Simulation summary

| compound | system | functional | mean bond length ⟨d(Mg–N)⟩ [Å] | closest approach of carbon and hydrogen atoms in different molecules [Å] | closest approach of phosphorus and hydrogen atoms in different molecules [Å] | shortest intermolecular d(H···H) [Å] |
|---|---|---|---|---|---|---|
| solid Mg2(C10H18N2P)4 (C10H18N2P has SMILES CC(C)(C)c1n[n-]c(C(C)(C)C)p1) | molecular crystal, space group P21/c, 2 formula units per primitive cell, an ordered model of a disordered crystal | rev-vdW-DF2 | 2.067 | 2.80 | 2.93 | 2.26 |